Computed values

coffinite (uranium(IV) silicate) by GGA-PBEsol -> net magnetic moment μ 0.3 μB/atom
In2Si7 (P-31m) by r²SCAN -> heat of formation 0.7 eV/atom